formula, space group, system, functional, remark, result
Zn₄Cd₄SSe₇, Pm, "Tl-on-Cd substitution (site 4 of 4), on 1 of 8 sublattice sites", DFT (LDA), doubtful: it includes the strain energy of another functional's geometry, ΔE_sub 1.36 eV
RhIrGe₄, I4₁/amd, "(0 1 0)-oriented surface, 8.3 Å thick layer", PET-MAD-S 1.6 (machine-learned potential), -, surface energy γ 1.05 J m⁻²
SnInI₃, C2/m, "(1 1 0)-oriented surface, 12.9 Å thick layer", DFT-PBEsol, -, CBM depth below vacuum 3.77 eV
Ga₂CuNi₃Zr₂, P3m1, "Pb-on-Ga substitution (next to 3 Cu and 3 Ni), on 1 of 8 sublattice sites", DFT-HSE06, -, density of electronic states g(E) within roughly 0.4 eV on either side of the Fermi level 0.413 states/eV per atom
InLa, -, "(110) slab, ~14 Å thick, outermost In replaced by Ga", AM05, -, E_vac − EF 2.39 eV
AgCu₃Cs₄O₄, Fmm2, -, DFT-HSE06, -, bulk modulus B0 24 GPa
YbAu2Si2, I4/mmm, "(100) surface, 10.6 Å film", r2SCAN+SOC, -, E_vac − EF 4.43 eV
FeTeO₃F, P2₁/c, "(0 0 1)-oriented surface, 6.2 Å thick layer", HSE12s, not the ground state, calculated energy gap 3.48 eV
Pt₃Ir, P4/nmm, "(1 0 0)-oriented surface, 5.5 Å thick layer", HSEsol, doubtful: it includes the strain energy of another functional's geometry, surface energy γ 2.20 J m⁻²
NiSn₂F₆, -, "Pt-on-Ni substitution in a sheet, on 1 of 4 sublattice sites", r2SCAN+rVV10, -, total spin magnetic moment of the cell 8 μ_B; largest local spin magnetic moment μ_spin 1.752 μ_B
CoFeVTi, F-43m, "neutral vanadium antisite on the Ti site, pure-element reservoirs, 32-atom supercell", DFT-PBEsol, -, E_f 0.64 eV
Ga₂Ni₃Ba, P-1, -, DFT-PBEsol, without LO-TO splitting, highest-frequency Γ mode without LO–TO splitting 283 cm^-1
Mo₃HfS₄Te₂Se₂, Cm, -, PET-MAD-S 1.6 (machine-learned potential), -, S-wave velocity of the polycrystalline material 1.778 km s⁻¹; θD^el 211.6 K
MoZrN₂, R-3, "Hf-on-Zr substitution (site 2 of 2), on 1 of 12 sublattice sites", TM, -, density of electronic states g(E) within roughly 0.4 eV on either side of the Fermi level 0.316 states/eV per atom
Ti3Ni4Bi4, I-42m, -, DFT-r2SCAN, -, average volume per atom 19.6 Å3/atom
Ti3Al, P63/mmc, -, BEEF-vdW, -, calculated energy gap between occupied and unoccupied states 0.000 eV
Ba₂SeTe, Pmmn, "(0 1 0)-oriented surface, 6.8 Å thick layer", SCAN+rVV10, -, calculated lowest direct band-gap energy E_dir 2.207 eV
NiPd₃Fe₂, -, "(100) slab, approximately 12 Å in thickness, {112}-oriented in the parent tetragonal frame, manganese in place of the outermost iron", DFT-r2SCAN, -, E_vac − EF 4.20 eV
SnZnKCs, Ama2, "neutral Cs monovacancy, pure-element reservoirs, 32-atom supercell", r2SCAN+rVV10, -, E_f 1.22 eV
In₃AgTi₁₂, P4/mmm, "Cd-on-In substitution (site 2 of 2), on 1 of 6 sublattice sites", DFT-r2SCAN, -, ΔE_sub 0.80 eV
InCuTe₂, R3m, -, DFT-PBEsol, -, density of electronic states g(E) within roughly 0.4 eV on either side of the Fermi level 0.151 states/eV per atom
In₅PAs₂Sb₂, Imm2, -, DFT-HSE06, -, E_form -0.28 eV/atom
VScO₄, P2/c, "neutral vanadium antisite on the Sc site, 48-atom simulation cell", BLYP, -, calculated energy gap between occupied and unoccupied states 0.209 eV
W₃HfC₄, P-1, "Zr-on-W substitution (site 2 of 2), on 1 of 12 sublattice sites", DFT-PBEsol, -, ΔE_sub -2.67 eV